Simulation summary

[ωB97M-V/SMD//B3LYP-D4] oxidation of the Si–C bond in Si(OSiH3)(OH)2-CH3 (a cluster model of a low-k organosilicate dielectric) by aqueous H2O2, 1 M etchant, +3 explicit H2O, multi-step oxidation (remark: this method missed its lab check; probably too high, as this functional overestimates saddles with a long O-O bond): contribution of the gas-phase electronic energy to Δ‡G at T = 25 °C = 55.8 kJ mol⁻¹, continuum solvation term of the activation Gibbs energy ΔG‡ at 25 °C = 51.4 kJ mol⁻¹, ZPE correction to the activation free energy at 25 °C = 6.6 kJ mol⁻¹, thermal enthalpy contribution to the Gibbs free energy of activation at 25 °C = -3.5 kJ mol⁻¹, entropy term (-TΔS) of the free energy barrier at 25 °C = 60.1 kJ mol⁻¹
[transition-state theory with Eckart tunneling on PW6B95-D3(BJ)//ωB97X-D3(BJ)] Ir(Me-amd)(CO)2 + NH2 → Ir(CH3NC(CH3)NCH2)(CO)2 + NH3 in the gas phase, Me-amd: N,N'-dimethylacetamidinate (remark: not checked against measurements; overstated, as the saddle lies below the reactants): common logarithm of the high-pressure limiting rate coefficient in cm³ molecule⁻¹ s⁻¹ at 100 °C = -12.5, common logarithm of the high-pressure limiting rate coefficient in cm³ molecule⁻¹ s⁻¹ at 200 °C = -12.9, common logarithm of the high-pressure limiting rate coefficient in cm³ molecule⁻¹ s⁻¹ at 300 °C = -13.2, common logarithm of the high-pressure limiting rate coefficient in cm³ molecule⁻¹ s⁻¹ at 400 °C = -13.3
[r²SCAN+rVV10] single Cr atom adsorbed on Si(111) with a monolayer of Cl (one atop each top-layer Si atom) (remark: this method missed its lab check on metal adatoms; one such structure, met by chance): adsorption energy from the free atom, once it has entered or rearranged the surface = -2.508 eV
[DD-RSH-CAM] 2H-MoSe2 in P63/mmc, Li on Mo's site: nearest-neighbour Li–Se distance, charge state 0 = 2.54 Å, off-center displacement of Li (charge state 0) = 0.15 Å, nearest-neighbour Li–Se distance, charge state -1 = 2.56 Å, off-center displacement of Li (charge state -1) = 0.07 Å, nearest-neighbour Li–Se distance, charge state -2 = 2.56 Å, off-center displacement of Li (charge state -2) = 0.05 Å